Within DFT (r2SCAN), Si incorporated on the W sublattice in monoclinic O$_3$W (space group P2$_1$/c) (remark: this charge state isn't settled) is found to have a Si local moment for q = +1 (PAW sphere) of -0.01 μB.